Simulation summary

Compound	Symmetry	Case	Theory	Remark	Result
La<sub>3</sub>NZn	P4/mmm	-	PET-OMat-S (machine-learned potential)	-	E<sub>f</sub> -0.70 eV per atom
aluminum phosphate (AlPO<sub>4</sub>)	P2<sub>1</sub>	+2.4% (001) biaxial strain	HISS	without LO-TO splitting	top zone-centre optical mode 1310 1/cm
BaSrZn<sub>2</sub>	P4/mmm	-	GGA-PBEsol	-	E<sub>f</sub> -0.14 eV per atom
Ba<sub>4</sub>GeO<sub>12</sub>Sn<sub>3</sub>	P1	-	MACE-MPA-0 (machine-learned potential)	-	V/N 18.9 Å3/atom
TaAu	P4/mmm	-	PET-OMAD-S (machine-learned potential)	-	V/N 16.9 Å3/atom
GeZr2S3Se3	P3m1	+1.5% biaxial strain in the (10-10) plane	r²SCAN+rVV10	-	V/N 23.7 Å3/atom
BaCa2O3	Immm	-	HSE	-	calculated electronic band gap 3.90 eV
PdAgN2	R-3m, rhombohedral	-	HSE	-	V/N 12.4 Å3/atom